PBEsol on HSE06 geometries predicts that sulfur at the carbon position complexed with sulfur at the carbon position (SC–SC) in 4H-CSi (4H polytype, charge +1, spin 1/2, on the hexagonal site of C and the quasi-cubic site of C, about Cs symmetry, nucleus: Si with 4 C at 1.88 to 1.89 Å, 2.73 Å from the atom with the most spin, mean of 2 alike) (remark: the isotropic part lacks core polarization) has an isotropic ²⁹Si hyperfine parameter A_iso of -23.8 MHz and a ²⁹Si dipolar hyperfine coupling T (A∥ = a_iso + 2T) of -1.35 MHz.

PBEsol on HSE06 geometries gives Bi on Si's site next to interstitial N in diamond cubic Si [Fd-3m] (charge +1, spin 1/2, about Cs symmetry, nucleus: Si with 1 N at 1.73 Å and 3 Si at 2.30 to 2.56 Å, with the most spin) (remark: sensitive to the k-mesh; the isotropic part lacks core polarization) an isotropic ²⁹Si hyperfine parameter A_iso of -58.9 MHz and a ²⁹Si dipolar hyperfine coupling T (A∥ = a_iso + 2T) of -24.7 MHz.